First-principles data

glassy Si$_{0.89}$Zr$_{0.11}$ON$_{0.67}$; r2SCAN with HSE06's shift (remark: a learned potential made the glass); theoretical Tauc bandgap E$_g$: 3.83 eV; refractive index (633 nm): 1.792
glassy Si$_{0.54}$B$_{0.46}$O$_{0.71}$N$_{0.71}$; r2SCAN (remark: a learned potential made the glass); static dielectric constant: 5.20
glassy Si$_{0.89}$Y$_{0.06}$Al$_{0.05}$O$_{1.18}$N$_{0.51}$; r2SCAN with HSE06's shift (remark: a learned potential made the glass); theoretical Tauc bandgap E$_g$: 5.27 eV; refractive index (633 nm): 1.689
glassy SiO$_2$-TiO$_2$ (molar ratio 90:10); r2SCAN (remark: a learned potential made the glass); per-atom formation energy: -2.937 eV atom⁻¹
glassy B$_{55}$C$_{28}$N$_{17}$ (at.%, 2.530 g/cc); r2SCAN (remark: a learned potential made the glass); static dielectric constant: 10.8
glassy ZrO$_2$–TiO$_2$ (54 mol% ZrO$_2$, 46 mol% TiO$_2$); r2SCAN (remark: a learned potential made the glass); static dielectric constant: 26.1
glassy HfO$_2$–Lu$_2$O$_3$–SiO$_2$–Ta$_2$O$_5$ (79.3 mol% HfO$_2$, 6 mol% Lu$_2$O$_3$, 12 mol% SiO$_2$, 2.7 mol% Ta$_2$O$_5$); r2SCAN with HSE06's shift (remark: a learned potential made the glass); theoretical Tauc bandgap E$_g$: 5.33 eV; refractive index (633 nm): 2.041
glassy Ga$_2$O$_3$-In$_2$O$_3$-ZnO (molar ratio 74.3:9.2:16.5); r2SCAN (remark: a learned potential made the glass); static dielectric constant: 11.5
glassy Ge$_{25}$Si$_5$Sb$_{11}$Se$_{59}$ (at.%); r2SCAN (remark: a learned potential made the glass); static dielectric constant: 16.2
amorphous Si80Al20 oxide; r2SCAN (remark: a learned potential made the glass); static dielectric constant: 4.25
glassy Ge$_{30}$Te$_{20}$Se$_{18}$S$_{32}$ (at.%); r2SCAN+rVV10 (remark: a learned potential made the glass); mass density: 3.905 g cm⁻³; elastic modulus: 18.5 GPa; average coordination number Z: 2.62; mean bond length: 2.382 angstrom; energy of formation ΔE$_f$: -0.171 eV atom⁻¹
glassy Si$_{0.79}$Ba$_{0.21}$O$_{0.49}$N$_{0.87}$; r2SCAN+rVV10 (remark: a learned potential made the glass); mass density: 3.530 g cm⁻³; elastic modulus: 107 GPa; mean coordination of the cations: 4.74; mean bond length: 2.119 angstrom; energy of formation ΔE$_f$: -1.80 eV atom⁻¹
glassy SiO$_2$–B$_2$O$_3$–ZrO$_2$ (80 mol% SiO$_2$, 14.3 mol% B$_2$O$_3$, 5.7 mol% ZrO$_2$); r2SCAN with HSE06's shift (remark: a learned potential made the glass); refractive index (633 nm): 1.486
glassy C$_{27}$H$_{38}$N$_7$Si$_{28}$ (2.409 g/cc); r2SCAN with HSE06's shift (remark: a learned potential made the glass; this method failed a lab check: refractive index); refractive index (633 nm): 2.368
amorphous Si46Al30Y24 oxynitride with 30% N; r2SCAN with HSE06's shift (remark: a learned potential made the glass); theoretical Tauc bandgap E$_g$: 4.99 eV; refractive index (633 nm): 1.837
glassy Ge$_{20}$Sb$_{12}$Te$_{18}$Se$_{50}$ (at.%); r2SCAN+rVV10 (remark: a learned potential made the glass); mass density: 4.801 g cm⁻³; elastic modulus: 17.0 GPa; average coordination number Z: 2.57; mean bond length: 2.525 angstrom; energy of formation ΔE$_f$: -0.137 eV atom⁻¹
glassy Ge$_{29}$S$_{71}$ (at.%); r2SCAN+D3 (remark: a learned potential made the glass); per-atom formation energy: -0.237 eV atom⁻¹
glassy Ge$_{32}$As$_{14}$Sb$_{14}$S$_{40}$ (at.%); a learned potential; mass density: 4.046 g cm⁻³; total atom concentration: 38.31 atoms/nm³; MCN: 2.938
glassy Ta$_{0.37}$Si$_{0.35}$La$_{0.28}$O$_{1.02}$N$_{0.68}$; a learned potential; mass density: 6.142 g cm⁻³; total atom concentration: 70.64 atoms/nm³; average cation CN: 5.469
glassy Ge$_{50}$Se$_{40}$Si$_{10}$; r2SCAN with HSE06's shift (remark: a learned potential made the glass); refractive index (1550 nm): 3.889
amorphous Si17Ge16Te67; r2SCAN+rVV10 (remark: a learned potential made the glass); mass density: 4.822 g cm⁻³; elastic modulus: 17.2 GPa; average coordination number Z: 2.66; mean bond length: 2.599 angstrom; energy of formation ΔE$_f$: 0.0347 eV atom⁻¹
amorphous As46Sb24Te25Se5; r2SCAN with HSE06's shift (remark: a learned potential made the glass; this method failed a lab check: Tauc gap, between like materials); theoretical Tauc bandgap E$_g$: 0.573 eV
glassy Ta$_2$O$_5$–SiO$_2$–La$_2$O$_3$ (32.4 mol% Ta$_2$O$_5$, 52.9 mol% SiO$_2$, 14.7 mol% La$_2$O$_3$); r2SCAN (remark: a learned potential made the glass); per-atom formation energy: -3.097 eV atom⁻¹
glassy B$_{35}$H$_{30}$N$_{30}$Si$_5$ (1.649 g/cc); r2SCAN (remark: a learned potential made the glass); static dielectric constant: 4.68
glassy Ge$_{24}$As$_{46}$Se$_{30}$ (at.%); r2SCAN+rVV10 (remark: a learned potential made the glass); mass density: 4.623 g cm⁻³; elastic modulus: 27.0 GPa; average coordination number Z: 2.94; mean bond length: 2.453 angstrom; energy of formation ΔE$_f$: -0.0131 eV atom⁻¹
amorphous Si26.1B14.7O29.6N29.6; r2SCAN (remark: a learned potential made the glass); static dielectric constant: 5.36
glassy SiO$_2$–La$_2$O$_3$–ZrO$_2$–TiO$_2$ (57.5 mol% SiO$_2$, 14.9 mol% La$_2$O$_3$, 18.4 mol% ZrO$_2$, 9.2 mol% TiO$_2$); r2SCAN (remark: a learned potential made the glass); static dielectric constant: 12.6
glassy Ag$_8$Si$_{29}$S$_{63}$ (at.%); r2SCAN with HSE06's shift (remark: a learned potential made the glass; this method failed a lab check: Tauc gap, between like materials); theoretical Tauc bandgap E$_g$: 3.00 eV
glassy Si$_{26}$Sb$_5$Te$_{51}$Se$_{18}$ (at.%); r2SCAN (remark: a learned potential made the glass); static dielectric constant: 10.2
amorphous Ge44Hf25Zr20Si11 oxide; r2SCAN+rVV10 (remark: a learned potential made the glass); mass density: 5.371 g cm⁻³; elastic modulus: 88.8 GPa; mean coordination of the cations: 5.11; mean bond length: 1.940 angstrom; energy of formation ΔE$_f$: -2.71 eV atom⁻¹
glassy Ge$_{32}$Se$_{68}$ (at.%); r2SCAN with HSE06's shift (remark: a learned potential made the glass); refractive index (1550 nm): 2.526
glassy ZnO–GeO$_2$–Al$_2$O$_3$ (60.2 mol% ZnO, 32.3 mol% GeO$_2$, 7.5 mol% Al$_2$O$_3$); r2SCAN+rVV10 (remark: a learned potential made the glass); mass density: 4.790 g cm⁻³; elastic modulus: 86.9 GPa; mean coordination of the cations: 4.31; mean bond length: 1.898 angstrom; energy of formation ΔE$_f$: -1.89 eV atom⁻¹